DFT results

Crystal & Space group & Functional & Remark & Result \\
\hline
Ag2Au2Al & C2/m, monoclinic & r2SCAN & - & bulk modulus 116 GPa \\
Mn3HgSe2Te2 & P3m1, trigonal & r2SCAN & not the ground state & largest spin moment on one atom 4.580 μB \\